Simulation summary

Mg at the Σ13 (510)[001] symmetric tilt grain boundary in fcc Cu, one solute atom per 0.98 nm² / r2SCAN meta-GGA (remark: not checked against measurements) / free-surface segregation energy, ΔE_seg^FS, relative to substitutional solute in bulk Cu, with the solute where cleavage leaves it (negative = segregation favored): -0.80 eV
intermediate in the aqueous cleavage of the Si-N bond of Si(OH)3-NH2 (a cluster model of silicon nitride) by H3PO4, 2 further explicit waters, etchant at 1 mol/L, associative path; at this point: adduct / B3LYP-D4/C-PCM / Si–N distance to the leaving group: 1.953 Å
BH3 adsorbed on Ru(0001), with a quarter layer of O in hcp hollows (2×2), coverage 0.99 per nm², reacted: split into BH2 (on O and Ru) and H (on Ru), 1 B-H bond opened / vdW-DF2 (remark: not checked against measurements; counts from the monomer, though the vapour can be largely dimers; other products may be lower) / reactive adsorption energy relative to the gas-phase molecule (negative = exothermic): -1.43 eV
(101) surface of α-cristobalite SiO2 with a single-silanol density of 4.9 nm⁻², N atom (bonded to 2 C and Ga; accepting an H bond from O; one of 2 alike) of intact adsorbed Ga(NMe2)3, 0.61 nm⁻² coverage / PBEsol ΔSCF on r2SCAN+rVV10 geometries (remark: its lab check passed, but had no case like this; at best metastable, as a reacted form is lower) / E_B(N 1s) (adsorbate-free surface E_vac = 0, calibrated to one experimental line): 404.22 eV
2H-WSe2 in P63/mmc, interstitial Ag / r2SCAN+rVV10 with HSE06 band edges (remark: a lower state may be missing; less sure for a partly filled d or f shell; may be too deep; only probably shallow) / transition level ε(+/0) measured from the VBM: 1.43 eV / transition level ε(+/0) measured down from the CBM: 0.07 eV
gas-phase reaction HfCpCl3 + SiH3OH → Hf(OSiH3)Cl3 + CpH, second reactant: a molecular model of a lone silanol, in its smallest model; surface modeled: silica / ωB97X-D3(BJ) / new Hf–O bond length in the first product: 1.90 Å / Mayer bond order (MBO) of the newly formed Hf–O bond in the first product: 1.11 / Hirshfeld charge q(Hf) in the first product: 0.74 e / interatomic distance R(H-C) of the newly created bond in the second product: 1.11 Å / MBO(H–C) for the new bond in the second product: 0.92
a-W45B30N25, melt-quench model / LDA on PBEsol geometries (remark: some light atoms bonded to each other; a learned potential made the glass) / density of states at the Fermi energy N(E_F): 0.34 states/(eV atom)
reaction Ta(N(CH3)2)2(NH3)* → Ta(N(CH3)2)2* + NH3* on N-terminated ε-TaN(10-11) / rev-vdW-DF2 / stretched Ta-N bond length in the TS geometry (bond breaking): 3.57 Å / imaginary frequency of the transition state (magnitude, rigid slab): 106 1/cm / net Bader charge of the adsorbate at the transition state: -0.20 e / ZPVE correction to the forward barrier height: -0.07 eV
Si(100)-(2×1) slab fully H-capped at the dimers, one H per dimer atom, etch step (*O)(*Si)(*SiH)SiF + HF(g) + H2O(g) → (*O)(*Si)SiF2 + *SiH2 + H2O(g) (HF breaking the Si-Si dimer bond, with H2O as the proton's relay; O inserted in one of its back bonds), 1.18 nm^2 surface supercell / transition-state theory on HSE06-D3(BJ)//r2SCAN+rVV10 (remark: r2SCAN+rVV10 missed its lab check on barriers) / log10 of the rate constant (s⁻¹) from the adsorbed state at 25 °C: -6.7 / log10 of the rate constant (s⁻¹) from the adsorbed state at 250 °C: 0.8 / log10 of the rate constant (s⁻¹) from the adsorbed state at 600 °C: 4.7
gas-phase ion-pair formation e⁻ + NiMe2 → NiMe⁺ + CH3⁻ + e⁻ / B2GP-PLYP-D3(BJ)//ωB97X-D3(BJ) (remark: not checked against measurements; a ground state's spin is unsure) / thermochemical onset at 0 K: 9.82 eV
gaseous Si(nPr)Cl2⁺, singlet, cation of: dichloro(propyl)silicon / ωB97X-D3(BJ) / Hirshfeld atomic charge of Si: 0.57 e / Hirshfeld charge on the propyl ligand: 0.29 e / Hirshfeld (stockholder) charge of each Cl atom: 0.07 e
monoclinic ZrO2 in P21/c, Cl on O's site, charge +2, spin 1/2, on the O site with 3 Zr at a mean 2.09 Å, about C1 symmetry / PBEsol on HSE06 geometries (remark: this charge is never the stable one) / spin population summed over all Cl atoms: 0.18 electrons / spin population summed over all O atoms: 0.84 electrons / spin population summed over all Zr atoms: -0.02 electrons
tantalum arsenide (TaAs) in I4_1md, No. 109, freestanding 1.24-nm-diameter nanowire oriented along the [100] direction, 24 atoms per unit cell, composition Ta12As12 / r2SCAN meta-GGA (remark: this method missed its lab check on elements' work functions; partly reconstructed from the ideal cut; magnetic here, unlike the bulk, perhaps spuriously) / WF: 4.31 eV
pair of scandium atoms replacing gallium at the 180-degree domain wall on (21-30) in wurtzite GaN, array of kinks spaced 2.5 cells apart on an IDB*, wall moves as the kinks move, defect of charge 0 with its members at (0.333, 0.667, 0) and (-0.333, 0.333, -0.5) of the non-polar parent cell, wall area 87 Å²/defect / r2SCAN+rVV10 / min. Sc bond length (most stable DW site): 2.02 Å / Bader atomic charge of Sc in the minimum-energy configuration at the domain wall: 1.89 e / smallest Sc bond length, lower-energy domain: 2.05 Å / Bader charge of Sc in its preferred domain: 1.89 e
isolated system of one neutral zirconium atom and one neutral indium atom, unrestricted formalism, lowest electronic state obtained / scalar-relativistic Hartree-Fock (remark: unlike r2SCAN's) / net number of unpaired electrons at 1.1 Å: 5 / net number of unpaired electrons at 1.5 Å: 5 / net number of unpaired electrons at 1.6 Å: 5 / net number of unpaired electrons at 1.8 Å: 3 / net number of unpaired electrons at 2 Å: 5
HCHO on clean NiAl(110), molecularly adsorbed at 1.08 per nm² / r2SCAN+rVV10 / surface deformation energy: 0.41 eV / deformation energy of the adsorbate: 2.53 eV / adsorbate-surface interaction energy E_int at the adsorbed geometry: -4.30 eV / nonlocal dispersion contribution to the adsorption energy: -0.20 eV / change in vibrational zero-point energy (ZPE) due to adsorption: 0.09 eV / highest-frequency harmonic mode of the adsorbate: 3116 1/cm